Crystal; Case; Theory; Remark; ΔE_B(In 3d) with respect to the pristine-film In average [eV]
reduced-density amorphous InGaZnO4 (ρ = 5.53 g cm⁻³); "In atom (neighbours O at 2.02, 2.10, 2.18 and 2.23 Å; H at 1.88 Å; nearest metal In at 3.24 Å; 1.88 Å from the defect) at an O vacancy holding two H (charge 0; as two H on metals; the missing O was bonded to 4 In; nearest metals In at 2.1 Å, In at 2.3 Å, In at 2.3 Å, In at 2.5 Å and Zn at 3.5 Å)"; r²SCAN ΔSCF; "not checked against measurements; a learned potential made the glass; the structure isn't a minimum in HSE06"; 0.19